Formula  Space group  Theory  Remark  Magnetic moment per atom [Bohr magnetons per atom]
BaGaSnH  P3m1  HSE06 hybrid DFT  -  0.00
ThMn₆Sn₆  P6/mmm  r2SCAN+rVV10  -  0.00
MnCr₂O₅  P-1  PBE+U  -  1.12
Mn₄BiSb₃  Pmm2  r2SCAN meta-GGA  -  1.89
LiFeP  P4/nmm  r2SCAN+rVV10  -  0.00
NiBrCl2  P2/m  r2SCAN+rVV10  the magnetic order is undecided  0.50
Lu₆Ni₂Pd  Immm  r2SCAN meta-GGA  -  0.00
Ca(OH)Cl  P6₃mc  r2SCAN meta-GGA  -  0.00
NiMn₁₂Cl₂₆  P-3  r2SCAN+U  -  1.49
HgPd₂F₆  R3  r2SCAN meta-GGA  -  0.00
CsLu₃F₁₀  P-6m2  r2SCAN meta-GGA  -  0.00
Cs₂Fe₂O₃Se  R-3c  r2SCAN meta-GGA  -  0.00
Sr2CaMoO6  P21/c  DFT (PBE)  -  0.00
CsBaLuI6  P-31c  DFT (PBE)  -  0.00
BiCoF₆  P-1  r2SCAN+U  -  0.00
LiPt2Be  P4/mmm  r2SCAN meta-GGA  -  0.00
Ba2CaBiO6  Fm-3m  r2SCAN meta-GGA  -  0.10
Li₂TcCl₆  R-3  r2SCAN+rVV10  -  0.00
Tl₂PbSnS₄  Cc  r2SCAN+rVV10  -  0.00
Ca₄YO(BO₃)₃  Cm  r2SCAN meta-GGA  -  0.00
InSiI₅  P2/c  r2SCAN+rVV10  -  0.00
Cu(AsF₆)F  Imma  DFT (PBE)  -  0.00
MoReB  Fmmm  r2SCAN meta-GGA  -  0.00
MgZn(CN2)2  R-3m  HSE06 hybrid DFT  -  0.00
Li₃AsO₄  I-42m  DFT (PBE)  -  0.00
NaZnAs  P4/nmm  HSEsol  -  0.00
MnFeGe₄  P4/nbm  r2SCAN meta-GGA  -  0.68
Pb₂MgTeO₆  R-3  HSE06 hybrid DFT  -  0.00
CrICl₂  C2/m  r2SCAN+U+rVV10  -  0.00
TiBr₂  Fd-3m  r2SCAN+U+rVV10  -  0.00
Cs₅Au₂Bi  Cm  DFT (PBE)  -  0.00
Mn₂Sb₂Te₅  P6₃/mmc  r2SCAN meta-GGA  -  0.00